Computed values

Within r2SCAN on HSE06 geometries, Co on Si's site in 3C-SiC [F-43m] (3C polytype, charge 0, spin 1/2, about Cs symmetry, nucleus: C with 3 Si at 1.85 to 1.86 Å and 1 Co at 1.94 Å, 1.94 Å from the atom with the most spin) is found to have a Voronoi spin population of the atom of 0.130 electrons. Substitutional phosphorus on the silicon site paired with substitutional titanium on the silicon site in β-silicon nitride [P6₃/m] (charge -2, spin 1/2, about C1 symmetry, nucleus: Si with 4 N at 1.69 to 1.76 Å, 3.02 Å from the atom with the most spin) was studied in HSE06, where its Voronoi spin population of the atom equals 0.018 electrons, its l = 0 projected spin population in the atom's PAW sphere equals 0.002 electrons, its net p-electron spin within the atom's projector augmented-wave sphere equals 0.002 electrons and its d contribution to the site's PAW-sphere spin magnetisation equals 0.004 electrons. Within PBEsol on HSE06 geometries, substitutional aluminum on the hafnium site paired with substitutional niobium on the hafnium site in baddeleyite-type hafnia (charge +1, spin 1/2, about C1 symmetry, nucleus: Hf with 7 O at 2.03 to 2.32 Å, 2.32 Å from the atom with the most spin) (remark: a lower, rearranged state exists) is found to have a Voronoi spin population of the atom of -0.009 electrons. Within DD-PBE0 on HSE06 geometries, Pb on Mg's site in MgO [Fm-3m] (charge +1, spin 1/2, about Oh symmetry, nucleus: Pb with 6 O at 2.24 Å, part of the defect and with the most spin) is found to have a Voronoi spin population of the atom of 0.302 electrons. Within PBEsol on HSE06 geometries, Mg on Ga's site next to a vacancy of P in zinc-blende GaP [F-43m] (charge -1, spin 1/2, about Cs symmetry, nucleus: P with 4 Ga at 2.36 to 2.41 Å, 2.41 Å from the atom with the most spin) is found to have a Voronoi spin population of the atom of 0.031 electrons. Within DD-PBE0 on HSE06 geometries, substitutional carbon on the phosphorus site paired with a phosphorus antisite on the indium site in cubic indium phosphide [F4̄3m] (charge 0, spin 1/2, about Cs symmetry, nucleus: P with 1 C at 1.79 Å and 2 P at 2.37 to 2.38 Å, part of the defect, 2.6 Å from the atom with the most spin) is found to have a Voronoi spin population of the atom of 0.156 electrons. Substitutional calcium on the zirconium site paired with substitutional titanium on the zirconium site in m-zirconium dioxide (charge -1, spin 1/2, about C1 symmetry, nucleus: Ti with 6 O at 1.84 to 2.15 Å, part of the defect, 2.83 Å from the atom with the most spin) was studied in PBEsol on HSE06 geometries (remark: this charge is never the stable one), where its Voronoi spin population of the atom equals -0.015 electrons. Within HSE06, W on Hf's site in HfZrO4 [Pc] (polar orthorhombic phase, Hf and Zr in alternate (001) planes, charge 0, spin 1, about C1 symmetry, nucleus: Hf with 7 O at 2.03 to 2.26 Å, 3.5 Å from the atom with the most spin) is found to have a Voronoi spin population of the atom of 0.003 electrons and a d contribution to the site's PAW-sphere spin magnetisation of 0.003 electrons. Substitutional aluminum on the silicon site paired with substitutional tin on the silicon site in alpha-quartz silica (charge +1, spin 1, about C1 symmetry, nucleus: Si with 4 O at 1.59 to 1.68 Å, 4.39 Å from the atom with the most spin) was studied in HSE06 (remark: HSE06, which gave the structure, may spread the hole too far), where its Voronoi spin population of the atom equals -0.015 electrons, its l = 0 projected spin population in the atom's PAW sphere equals -0.003 electrons, its net p-electron spin within the atom's projector augmented-wave sphere equals -0.010 electrons and its d contribution to the site's PAW-sphere spin magnetisation equals -0.005 electrons. A substitutional silver dopant in diamond-cubic germanium (at the measured lattice, charge -2, spin 1/2, about Cs symmetry, nucleus: Ge with 4 Ge at 2.44 to 2.46 Å, 2.44 Å from the atom with the most spin, mean of 2 alike) was studied in DD-PBE0 on HSE06 geometries (remark: probably depends on the cell's size; sensitive to the k-mesh), where its Voronoi spin population of the atom equals 0.030 electrons. Within HSE06, a substitutional zinc dopant paired with the nickel interstitial in diamond cubic silicon (charge -1, spin 1/2, about Cs symmetry, nucleus: Si with 1 Ni at 2.30 Å and 4 Si at 2.35 to 2.45 Å, 2.3 Å from the atom with the most spin) is found to have a Voronoi spin population of the atom of 0.060 electrons, a l = 0 projected spin population in the atom's PAW sphere of 0.002 electrons, a net p-electron spin within the atom's projector augmented-wave sphere of 0.028 electrons and a d contribution to the site's PAW-sphere spin magnetisation of -0.002 electrons. Substitutional platinum on the tin site in rutile tin dioxide (charge +1, spin 1/2, about D2h symmetry, nucleus: Sn with 6 O at 2.05 to 2.16 Å, 3.73 Å from the atom with the most spin, mean of 4 alike) was studied in HSE06, where its Voronoi spin population of the atom equals -0.002 electrons, its l = 0 projected spin population in the atom's PAW sphere equals -0.001 electrons and its net p-electron spin within the atom's projector augmented-wave sphere equals -0.002 electrons.